First-principles data

Compound; Symmetry; Theory; ΔH_f [eV atom⁻¹]
BeAl2Te4; I-4; r2SCAN+rVV10; -0.51